Simulation summary

(11-20) InAl2B2As5 surface (R3m), 5.7 Å thick film; DFT-r2SCAN; electron affinity (EA) 4.25 eV
WMo, (111) film, about 7 Å thick, with Ta for the outermost W; HISS; D(E) averaged from about 0.2 eV below to about 0.2 eV above EF 0.405 states/eV per atom
ordered GaAs0.375Sb0.625 (Amm2), neutral Ga on the As site (site 2 of 2), 32-atom simulation cell, with respect to the elemental phases; DFT-HSE06 (remark: doubtful: it includes the strain energy of another functional's geometry); defect formation energy 2.15 eV
Sr2ZnWO6 (I4/m), Sc substituting for Sr, 1 in 6; HISS (remark: doubtful: the cell's symmetry or starting geometry may have kept it from a lower structure); theoretical maximum bandgap in the neighbourhood of the Fermi energy 4.125 eV